Computed values

1. pristine (101) facet of anatase TiO₂, F atom (bonded to C; one of 3 alike) of intact adsorbed CF3COOH, surface coverage 0.86 nm⁻²: r2SCAN+rVV10 bond distance R(F–C) 1.33 Å, Δz above the uppermost heavy atom of the adsorbate-free surface 3.2 Å
2. Ru(0001), with a quarter layer of O in hcp hollows (2×2), F atom (bonded to C) of intact adsorbed CH2F2, coverage 0.99 per nm²: r2SCAN+rVV10 bond distance R(F–C) 1.34 Å, Δz above the uppermost heavy atom of the adsorbate-free surface 3.3 Å